Compound, Space group, Method, Remark, Formation energy from the elements [eV atom⁻¹], lab value
Sr2HfRuO6, "I4/m, #87", DFT-LDA, doubtful: it includes the strain energy of another functional's geometry, -3.00, -
Ga2In2PSb3, "R3m, #160", DFT (PBE), doubtful: it includes the strain energy of another functional's geometry, -0.08, -
MgHgAsBr, "P3m1, #156", DFT (PBEsol), -, -0.42, -
InAg3O2, "R-3m, #166", DFT (PBEsol), doubtful: it relaxed to a cell whose proportions differ from the given one's by over 8%, -0.17, -
YScAl2N4, Cm, SevenNet-0 (machine-learned potential), -, -1.38, -
Ga5AlPSb5, "Cm, #8", DFT (PBEsol), doubtful: it includes the strain energy of another functional's geometry, -0.12, -
InGa4AlP6, P3m1, MS2, doubtful: it includes the strain energy of another functional's geometry, -0.41, -
HfTi2VSi4, "Pmm2, #25", DFT (PBEsol), -, -0.51, -
BiTlTe2, "I4/mcm, #140", PET-MAD-S 1.6 (machine-learned potential), -, -0.25, -
CuBiS2, "Amm2, #38", DFT (PBE), doubtful: it includes the strain energy of another functional's geometry, -0.10, "CuBiS2 (Pnma): formation enthalpy = -138.2 kJ/mol (298 K, EMF)"
alpha-GeTe, R3m, PET-MAD-S 1.6 (machine-learned potential), -, -0.04, formation enthalpy = -33.5 kJ/mol
HfNiSi, F-43m, DFT (PBE), -, -0.79, -
SiGe, "Imm2, #44", DFT (PBEsol), -, 0.02, -
InGaSSe, "P3m1, #156", PBE+D4, -, -0.58, -
InScO3, P63/mmc, DFT (PBEsol), -, -2.59, -
Nb2S5, "I4/mmm, #139", MACE-MPA-0 (machine-learned potential), -, -0.41, -
Ag2FBr, "Pmmn, #59", PET-MAD-S 1.6 (machine-learned potential), -, -0.85, -
InAgO, "P4/mmm, #123", DFT (PBE), -, -0.22, -
ZnZrI6, "R3, #146", DFT-LDA, doubtful: it includes the strain energy of another functional's geometry, -1.11, -
ReSTe, "P63mc, #186", PBE+D3(BJ), -, -0.10, -
LaAlO3, "P21/m, #11", PW91, doubtful: it includes the strain energy of another functional's geometry, -3.34, "La2Al2O6 (R-3c): formation enthalpy = -3588 kJ/mol, or -3.7185 eV/atom (298 K)"
HfTiTaN3, "P3m1, #156", LAK, doubtful: it includes the strain energy of another functional's geometry, -1.45, -
Tl2Ga2S3Se, "P3m1, #156", PBE+D3(BJ), -, -0.37, -
Na4RuO4, I4/m, DFT (PBE), -, -1.31, -